BaLa₂Te₃ (Immm, orthorhombic) by r2SCAN+rVV10 -> cell volume per atom 36.2 Å³/atom
ScSI (Pmmn) by r2SCAN+rVV10 -> n(Sc 3d) per atom summed over filled states 1.6, n(S 3p) per atom summed over filled states 4.8, DOS-weighted average of E − E_VBM over occupied S 3p states -2.52 eV, n(I 5p) per atom summed over filled states 5.3, DOS-weighted average of E − E_VBM over occupied I 5p states -1.60 eV